La3Te2S (No. 139) by r2SCAN+D3(BJ)-ATM (remark: doubtful: the cell and its end members may not have kept one structure) -> ΔE_mix vs. Fm-3m LaTe and Fm-3m LaS 62.04 meV atom⁻¹